DFT results

monoclinic Sc3AsTe3 (P21/m)
functional: Boltzmann equation in r2SCAN
remark: without scattering by electrons
ratio of the lattice thermal conductivity in r2SCAN at 300 K in the best direction to that in the worst: 2
lattice thermal conductivity in r2SCAN at 300 K in the worst direction: 2.82 W/(m K)
mean lattice thermal conductivity at 300 K by the Boltzmann equation in r2SCAN: 3.89 W/(m K)

monoclinic YFeSbO6 (C2)
functional: Boltzmann equation in r2SCAN
remark: without scattering by spins
ratio of the lattice thermal conductivity in r2SCAN at 300 K in the best direction to that in the worst: 1.31
lattice thermal conductivity in r2SCAN at 300 K in the worst direction: 6.72 W/(m K)
mean lattice thermal conductivity at 300 K by the Boltzmann equation in r2SCAN: 7.90 W/(m K)

orthorhombic Cu2GeTe2S (Cmc21)
functional: Boltzmann equation in r2SCAN
remark: without scattering by electrons
ratio of the lattice thermal conductivity in r2SCAN at 300 K in the best direction to that in the worst: 1.16
lattice thermal conductivity in r2SCAN at 300 K in the worst direction: 3.55 W/(m K)
mean lattice thermal conductivity at 300 K by the Boltzmann equation in r2SCAN: 3.87 W/(m K)

PrMoN2 (Pnma)
functional: Boltzmann equation in r2SCAN
remark: without scattering by electrons; metallic, and in good metals electrons carry most of the heat; the lattice part leaves out scattering by electrons, so may be too high
ratio of the lattice thermal conductivity in r2SCAN at 300 K in the best direction to that in the worst: 3.34
lattice thermal conductivity in r2SCAN at 300 K in the worst direction: 5.34 W/(m K)
mean lattice thermal conductivity at 300 K by the Boltzmann equation in r2SCAN: 10.32 W/(m K)